Simulation summary

[r2SCAN meta-GGA] orthorhombic Mg4NiO5 (Fdd2): bulk elastic modulus = 160 GPa